[r2SCAN] PtVB5P6O26 [P2], temperature: 300: largest principal value of the r2SCAN BTE lattice thermal conductivity tensor at room temperature = 17.92 W m⁻¹ K⁻¹, lattice contribution to the thermal conductivity at room temperature (directional average, single isotope per element, r2SCAN + BTE) = 13.05 W m⁻¹ K⁻¹, 4ph scattering rate Γ_4ph normalised by the total rate for heat-carrying modes at room temperature (BTE with r2SCAN force constants) = 12.5 %, phonon mean free path at 50% cumulative lattice thermal conductivity at room temperature (BTE, r2SCAN) = 27.7 nm, κL along a at room temperature (BTE, r2SCAN) = 17.87 W m⁻¹ K⁻¹, BTE-calculated b-direction phonon thermal conductivity κph at room temperature in r2SCAN = 4.16 W m⁻¹ K⁻¹
[r2SCAN] K4PbGe3 [P-4b2]: largest principal value of the r2SCAN BTE lattice thermal conductivity tensor at room temperature = 0.27 W m⁻¹ K⁻¹
[r2SCAN+rVV10] Cd3 S1 Se2 [Cc, No. 9]: largest principal value of the r2SCAN BTE lattice thermal conductivity tensor at room temperature = 5.30 W m⁻¹ K⁻¹
[r2SCAN] K5 Li1 Na2 Si8 [P2₁, No. 4], temperature: 300: largest principal value of the r2SCAN BTE lattice thermal conductivity tensor at room temperature = 0.49 W m⁻¹ K⁻¹, lattice contribution to the thermal conductivity at room temperature (directional average, single isotope per element, r2SCAN + BTE) = 0.43 W m⁻¹ K⁻¹, 4ph scattering rate Γ_4ph normalised by the total rate for heat-carrying modes at room temperature (BTE with r2SCAN force constants) = 13.0 %, phonon mean free path at 50% cumulative lattice thermal conductivity at room temperature (BTE, r2SCAN) = 6.8 nm, κL along a at room temperature (BTE, r2SCAN) = 0.38 W m⁻¹ K⁻¹, BTE-calculated b-direction phonon thermal conductivity κph at room temperature in r2SCAN = 0.43 W m⁻¹ K⁻¹
[r2SCAN] Cd1 Ga4 N4 O1 [R3m, No. 160], temperature: 300: largest principal value of the r2SCAN BTE lattice thermal conductivity tensor at room temperature = 67.16 W m⁻¹ K⁻¹, lattice contribution to the thermal conductivity at room temperature (directional average, single isotope per element, r2SCAN + BTE) = 56.67 W m⁻¹ K⁻¹, 4ph scattering rate Γ_4ph normalised by the total rate for heat-carrying modes at room temperature (BTE with r2SCAN force constants) = 7.3 %, phonon mean free path at 50% cumulative lattice thermal conductivity at room temperature (BTE, r2SCAN) = 91.5 nm, κL along a at room temperature (BTE, r2SCAN) = 67.16 W m⁻¹ K⁻¹, BTE-calculated b-direction phonon thermal conductivity κph at room temperature in r2SCAN = 67.16 W m⁻¹ K⁻¹
[r2SCAN] fergusonite LaNbO₄: largest principal value of the r2SCAN BTE lattice thermal conductivity tensor at room temperature = 3.22 W m⁻¹ K⁻¹
[r2SCAN] Be1 Se2 Zn1 [P4̄m2, No. 115], temperature: 300: largest principal value of the r2SCAN BTE lattice thermal conductivity tensor at room temperature = 24.49 W m⁻¹ K⁻¹, lattice contribution to the thermal conductivity at room temperature (directional average, single isotope per element, r2SCAN + BTE) = 24.75 W m⁻¹ K⁻¹, 4ph scattering rate Γ_4ph normalised by the total rate for heat-carrying modes at room temperature (BTE with r2SCAN force constants) = 8.6 %, phonon mean free path at 50% cumulative lattice thermal conductivity at room temperature (BTE, r2SCAN) = 112.5 nm, κL along a at room temperature (BTE, r2SCAN) = 24.49 W m⁻¹ K⁻¹, BTE-calculated b-direction phonon thermal conductivity κph at room temperature in r2SCAN = 24.49 W m⁻¹ K⁻¹
[r2SCAN] melilite-type La₂Be₂GeO₇, temperature: 300: largest principal value of the r2SCAN BTE lattice thermal conductivity tensor at room temperature = 7.31 W m⁻¹ K⁻¹, lattice contribution to the thermal conductivity at room temperature (directional average, single isotope per element, r2SCAN + BTE) = 7.03 W m⁻¹ K⁻¹, 4ph scattering rate Γ_4ph normalised by the total rate for heat-carrying modes at room temperature (BTE with r2SCAN force constants) = 4.7 %, phonon mean free path at 50% cumulative lattice thermal conductivity at room temperature (BTE, r2SCAN) = 88.5 nm, κL along a at room temperature (BTE, r2SCAN) = 6.86 W m⁻¹ K⁻¹, BTE-calculated b-direction phonon thermal conductivity κph at room temperature in r2SCAN = 6.86 W m⁻¹ K⁻¹
[r2SCAN] rutile SnO₂ [P4₂/mnm, No. 136], temperature: 300: largest principal value of the r2SCAN BTE lattice thermal conductivity tensor at room temperature = 59.92 W m⁻¹ K⁻¹, lattice contribution to the thermal conductivity at room temperature (directional average, single isotope per element, r2SCAN + BTE) = 48.77 W m⁻¹ K⁻¹, 4ph scattering rate Γ_4ph normalised by the total rate for heat-carrying modes at room temperature (BTE with r2SCAN force constants) = 4.0 %, phonon mean free path at 50% cumulative lattice thermal conductivity at room temperature (BTE, r2SCAN) = 80.3 nm, κL along a at room temperature (BTE, r2SCAN) = 39.25 W m⁻¹ K⁻¹, BTE-calculated b-direction phonon thermal conductivity κph at room temperature in r2SCAN = 39.25 W m⁻¹ K⁻¹ [expt.: thermal conductivity = 55 W/(m K) (rutile, in the basal plane)]
[r2SCAN] ordered Cd₀.₅Zn₀.₅Se [P4̄m2, No. 115], temperature: 300: largest principal value of the r2SCAN BTE lattice thermal conductivity tensor at room temperature = 7.23 W m⁻¹ K⁻¹, lattice contribution to the thermal conductivity at room temperature (directional average, single isotope per element, r2SCAN + BTE) = 7.18 W m⁻¹ K⁻¹, 4ph scattering rate Γ_4ph normalised by the total rate for heat-carrying modes at room temperature (BTE with r2SCAN force constants) = 17.8 %, phonon mean free path at 50% cumulative lattice thermal conductivity at room temperature (BTE, r2SCAN) = 116.1 nm, κL along a at room temperature (BTE, r2SCAN) = 7.23 W m⁻¹ K⁻¹, BTE-calculated b-direction phonon thermal conductivity κph at room temperature in r2SCAN = 7.23 W m⁻¹ K⁻¹
[r2SCAN] As2 Mg1 O6 [P3̄1m, No. 162], temperature: 300: largest principal value of the r2SCAN BTE lattice thermal conductivity tensor at room temperature = 24.90 W m⁻¹ K⁻¹, lattice contribution to the thermal conductivity at room temperature (directional average, single isotope per element, r2SCAN + BTE) = 19.91 W m⁻¹ K⁻¹, 4ph scattering rate Γ_4ph normalised by the total rate for heat-carrying modes at room temperature (BTE with r2SCAN force constants) = 3.7 %, phonon mean free path at 50% cumulative lattice thermal conductivity at room temperature (BTE, r2SCAN) = 44.6 nm, κL along a at room temperature (BTE, r2SCAN) = 24.90 W m⁻¹ K⁻¹, BTE-calculated b-direction phonon thermal conductivity κph at room temperature in r2SCAN = 24.90 W m⁻¹ K⁻¹
[r2SCAN] ordered Ge₀.₅Si₀.₅ [P2₁, No. 4]: largest principal value of the r2SCAN BTE lattice thermal conductivity tensor at room temperature = 34.69 W m⁻¹ K⁻¹, κL(isotopically pure)/κL(natural) − 1 (r2SCAN, 300 K) = 8.4 %
[r2SCAN] Be2 Mg1 S3 [Cmc2₁, No. 36], temperature: 300: largest principal value of the r2SCAN BTE lattice thermal conductivity tensor at room temperature = 26.42 W m⁻¹ K⁻¹, lattice contribution to the thermal conductivity at room temperature (directional average, single isotope per element, r2SCAN + BTE) = 26.07 W m⁻¹ K⁻¹, 4ph scattering rate Γ_4ph normalised by the total rate for heat-carrying modes at room temperature (BTE with r2SCAN force constants) = 5.4 %, phonon mean free path at 50% cumulative lattice thermal conductivity at room temperature (BTE, r2SCAN) = 187.5 nm, κL along a at room temperature (BTE, r2SCAN) = 23.44 W m⁻¹ K⁻¹, BTE-calculated b-direction phonon thermal conductivity κph at room temperature in r2SCAN = 26.25 W m⁻¹ K⁻¹
[r2SCAN] Bi2 Mg3 [P4₂/nmc, No. 137]: largest principal value of the r2SCAN BTE lattice thermal conductivity tensor at room temperature = 3.11 W m⁻¹ K⁻¹
[r2SCAN] Ca3Si8P14 [P21/c]: largest principal value of the r2SCAN BTE lattice thermal conductivity tensor at room temperature = 3.79 W m⁻¹ K⁻¹
[r2SCAN] Cu2BeSiSe4 [I-4], temperature: 300: largest principal value of the r2SCAN BTE lattice thermal conductivity tensor at room temperature = 6.85 W m⁻¹ K⁻¹, lattice contribution to the thermal conductivity at room temperature (directional average, single isotope per element, r2SCAN + BTE) = 6.68 W m⁻¹ K⁻¹, 4ph scattering rate Γ_4ph normalised by the total rate for heat-carrying modes at room temperature (BTE with r2SCAN force constants) = 11.8 %, phonon mean free path at 50% cumulative lattice thermal conductivity at room temperature (BTE, r2SCAN) = 140.2 nm, κL along a at room temperature (BTE, r2SCAN) = 6.49 W m⁻¹ K⁻¹, BTE-calculated b-direction phonon thermal conductivity κph at room temperature in r2SCAN = 6.49 W m⁻¹ K⁻¹